DFT results

Compound  Symmetry  System  Method  Remark  Result
Rb3K2CuAs2  R-3m  -  PET-OMat-S (machine-learned potential)  -  volume 34 Å³/atom
Ni6Pt2Fe  C2/m, No. 12  -  SevenNet-0 (machine-learned potential)  -  volume 12 Å³/atom
ZnHg4SeTe4  I-4, No. 82  -  OFR2  -  calculated gap between filled and empty levels 0.000 eV
AgMg2O6I  R3, No. 146  neutral magnesium self-interstitial, 40-atom supercell, elemental reference states  MACE-MPA-0 (machine-learned potential)  -  formation energy -3.2 eV
Na2Te2O7  Imma, No. 74  substitutional magnesium on the sodium site (site 1 of 2), on 1 of 8 sublattice sites  r2SCAN meta-GGA  -  lattice constant a 7.274 Å; lattice constant b 10.23 Å; lattice constant c 7.349 Å; mean distance from the doped site to its 8 nearest neighbours 2.407 Å; change in volume per atom -0.131 %
Nb2HfTe6  C2/m, No. 12  -  HSE06+D3(BJ)  -  calculated band gap 0.0 eV
AlGaNP  P-4m2, No. 115  substitutional carbon on the nitrogen site, on 1 of 8 sublattice sites  optB86b-vdW  -  density of states within about 0.4 eV of the Fermi level 0.189 states/eV per atom
ordered CdSe0.5S0.5  Cmmm, No. 65  -  DFT-LDA  -  calculated band gap 0.8 eV
NiN2S2  C2/m, No. 12  substitutional phosphorus on the sulfur site, doped with 12.5% phosphorus  r2SCAN+D3(BJ)  -  lattice constant a 5.790 Å; lattice constant b 3.337 Å; mean distance from the doped site to its 3 nearest neighbours 2.220 Å
Au2Ba3Ge4  -  (001) film, roughly 9 angstroms thick, using the ordered phase's crystallographic axes  HSE03  -  density of states within about 0.2 eV of the Fermi level 0.585 states/eV per atom
Zn3Cu2Nb  P4/mmm, No. 123  substitutional cadmium on the zinc site (14-fold site), on 1 of 12 sublattice sites  PET-MAD-S 1.6 (machine-learned potential)  -  substitution energy 0.6 eV
Y6RuSb2  P-62m  -  DFT (PBEsol)  without LO-TO splitting  highest zone-center phonon frequency 191 cm-1